Calculated properties

HSE06, with a whole hole gives trifluorosulfonium tetrafluoroborate (R3m, rhombohedral) (element: S, hole: whole) a first inflection point of the S K-edge (HSE06) of 2476.1 eV, a HSE06 position of the first S K-edge XANES peak of 2476.6 eV, a HSE06 absorption cross section at the first S K-edge peak of 1.397 Mb and an energy of the strongest S K-edge peak (HSE06) of 2476.6 eV.